Formula & Space group & Case & Functional & Remark & Result \\
\hline
ordered SrZn$_{0.5}$Cd$_{1.5}$GeSi & No. 5 & - & LDA & doubtful: it includes the strain energy of another functional's geometry & formation energy -0.31 eV per atom \\
Sn$_2$AuSb & No. 160 & - & PBEsol & - & density of states N(E) averaged over approximately E$_F$ ± 0.2 eV 0.508 states/eV per atom; Fermi-surface average of v$_F$ 8.510 10⁵ m/s; G$_H$ 14.33 GPa; VRH Young's modulus 40.08 GPa; elastic constant C$_{11}$ 77.65 GPa; elastic constant C$_{12}$ 52.70 GPa \\
Sb2AlP2As & P-3m1 & - & r²SCAN & - & bulk modulus K 85 GPa \\
Sb$_2$S$_2$Se & No. 160 & - & r²SCAN+rVV10 & - & average electron effective mass 0.26 mₑ \\
Nb$_2$Mg$_2$O$_7$ & No. 12 & - & HSE06 & - & computed electronic band gap 4.96 eV \\
cinnabar-type HgO & - & biaxial ε$_∥$ = +1.5%, (11$\bar{2}$0) plane & BLYP+D3(BJ) & without LO-TO splitting & highest optical phonon frequency at Γ 556 cm^-1 \\
MgYAuGa & F-43m & - & PBEsol & - & longitudinal acoustic velocity (polycrystalline average) 3.892 km s⁻¹; v$_t$ (polycrystal) 1.919 km s⁻¹; Debye temperature from elastic constants 236.9 K \\
Hf$_2$PbBaO$_6$ & No. 8 & - & r²SCAN+rVV10 & - & V/N 15.6 Å3/atom \\